4H-SiC, Ba_{C}, Wyckoff site 2b, x = 1/3, y = 2/3, z = 0.44
functional: DD-RSH-CAM
remark: further charges may be stable
FWHM at 300 K of the luminescence from hole capture by a centre of charge +1: 0.30 eV

chalcopyrite BeSiP2, V_{Be}
functional: r²SCAN with HSE06 band edges
remark: further charges may be stable
free-to-bound emission linewidth at 300 K (electron capture in charge state +2): 0.28 eV

ZnInGaO4 [R3m], Bi on Zn's site
functional: DD-RSH-CAM
remark: further charges may be stable
free-to-bound emission linewidth at 300 K (electron capture in charge state +2): 0.61 eV

BaIn2O4 [P21/m], N_{O}, at (0.15, 0.25, 0.07) on a 2e lattice site
functional: r²SCAN with HSE06 band edges
remark: further charges may be stable
free-to-bound emission linewidth at 300 K (electron capture in charge state 0): 0.57 eV

ordered Cd0.5Zn0.5Te [P3m1], Te_{Zn}
functional: r²SCAN+rVV10 with HSE06 band edges
remark: further charges may be stable
FWHM at 300 K of the luminescence from hole capture by a centre of charge -2: 0.34 eV

double perovskite Ca3WO6, Gd_{Ca}, at (0.23, 0.06, 0.74) on a 4e lattice site
functional: HSE06
remark: further charges may be stable
FWHM at 300 K of the luminescence from hole capture by a centre of charge 0: 0.73 eV

ordered Sc0.5Al0.5N [Pmc21], Al_{i}
functional: r²SCAN with HSE06 band edges
remark: further charges may be stable
FWHM at 300 K of the luminescence from hole capture by a centre of charge +2: 0.53 eV

sulvanite-type Cu3TaS4 [P-43m], S_{i}
functional: r²SCAN with HSE06 band edges
free-to-bound emission linewidth at 300 K (electron capture in charge state +1): 0.22 eV

Cu2CdSiSeS3 [Cm], In_{Cd}
functional: r²SCAN with HSE06 band edges
FWHM at 300 K of the luminescence from hole capture by a centre of charge 0: 0.37 eV

MgTa2O6 [P42/mnm], Mg_{Ta}
functional: r²SCAN with HSE06 band edges
remark: further charges may be stable
free-to-bound emission linewidth at 300 K (electron capture in charge state -2): 0.83 eV

AgNiSbS3 [P212121], V_{Sb}
functional: r²SCAN with HSE06 band edges
FWHM at 300 K of the luminescence from hole capture by a centre of charge -2: 0.36 eV

AlTaO4 [I41md], F on O's site, site 8b at 0 0.2 0.25
functional: r²SCAN with HSE06 band edges
remark: further charges may be stable
FWHM at 300 K of the luminescence from hole capture by a centre of charge 0: 0.72 eV